According to DFT-PBEsol, trigonal VSn3S7Se (space group P3m1, no. 156) has a net magnetization of 0.09 μ_B/atom. At the r2SCAN-L level, hexagonal Rh3Ni (space group P6_3/mmc, no. 194) shows a net magnetization of 0.67 μ_B/atom. At the r2SCAN+SOC level, tetragonal LaCr2Si2 (space group I4/mmm, no. 139) (remark: not the ground state; doubtful) shows a net magnetization of 1.14 μ_B/atom. According to DFT-r2SCAN, Fe3N8 (space group R-3m) (spins 120° order) has a net magnetization of 0.00 μ_B/atom.